Computed values

Hf1 S3 Zn1 (space group R3̄), P = 6 GPa | LDA+U | theoretical minimum vertical band gap: 1.610 eV